Simulation summary

ordered Mg0.5Zn0.25Cd0.25Te0.125S0.125Se0.75 (Cm) was studied in PET-OMat-S (machine-learned potential), where its V/N equals 27.1 A^3/atom.
Zr2Pt3Se10 (P-3m1) was studied in HSE06+D3(BJ), where its electronic density of states near the Fermi level (within about 0.4 eV) equals 0.108 states/eV per atom.